{"compound": "Al3Ni", "space_group": "Pnma", "system": "interstitial N next to a vacancy of Ni", "method": "RPBE", "remark": "not checked against measurements; a lower pair with a displaced host atom isn't counted", "formation energy relative to that of N's most stable site (extreme Al-rich limit, where a native defect costs no energy) [eV]": 0.00, "formation energy relative to that of N's most stable site (extreme Ni-rich limit, where a native defect costs no energy) [eV]": 0.94, "formation energy relative to that of N's most stable site (chemical potentials midway between their two extremes) [eV]": 0.09}
{"compound": "Al2Ca", "space_group": "Fd-3m", "system": "pair made of an Al monovacancy and a N interstitial (V_Al–N_i), in a hole beside the vacant site", "method": "RPBE", "remark": "not checked against measurements", "formation energy relative to that of N's most stable site (extreme Al-rich limit, where a native defect costs no energy) [eV]": 1.39, "formation energy relative to that of N's most stable site (extreme Ca-rich limit, where a native defect costs no energy) [eV]": 0.41, "formation energy relative to that of N's most stable site (chemical potentials midway between their two extremes) [eV]": 0.90}
{"compound": "Zr4Al3", "space_group": "P6/mmm", "system": "pair made of a Zr monovacancy and a N interstitial (V_Zr–N_i), V_Zr at Wyckoff 2d", "method": "DFT (r2SCAN)", "remark": "not checked against measurements; probably only metastable against splitting into two defects", "formation energy relative to that of N's most stable site (extreme Zr-rich limit, where a native defect costs no energy) [eV]": 4.22, "formation energy relative to that of N's most stable site (extreme Al-rich limit, where a native defect costs no energy) [eV]": 2.88, "formation energy relative to that of N's most stable site (chemical potentials midway between their two extremes) [eV]": 3.55}